DFT results

Formula; Symmetry; System; Functional; Remark; Length of the most stretched Al–N bond at 0% tensile strain [angstrom]; Length of the most stretched Al–N bond at 1% tensile strain [angstrom]; Length of the most stretched Al–N bond at 2.5% tensile strain [angstrom]; Length of the most stretched Al–N bond at 5% tensile strain [angstrom]; Length of the most stretched Al–N bond at 7.5% tensile strain [angstrom]; Length of the most stretched Al–N bond at 10% tensile strain [angstrom]
AlN; P63mc; ordered alloy with Be on 1 of 8 Al sites, wurtzite structure, neutral Al7BeN8 cell of symmetry P3m1, in tension along [0001], other stresses relaxed; r²SCAN; the cell distorts with no load, and only one orientation of that was followed; 1.885; 1.893; 1.906; 1.934; 1.970; 2.013